Calculated properties

Within PET-OMAD-S+D3(BJ) (machine-learned potential), tellurium dioxide in C2, no. 5 ((100)-plane biaxial strain: -3%) (remark: doubtful: it relaxed to a cell whose proportions differ from the given one's by over 8%) is found to have a total energy per atom referenced to zero strain of 7.263 meV atom⁻¹ and an average in-plane stress (σ$_{xx}$ + σ$_{yy}$)/2 (tensile > 0) of -2.802 GPa. Nb$_{2}$WO$_{8}$ in Cm, no. 8 was studied in MACE-MPA-0 (machine-learned potential), where its lowest zone-centre optic mode frequency (negative when imaginary) equals 13.48 cm^-1.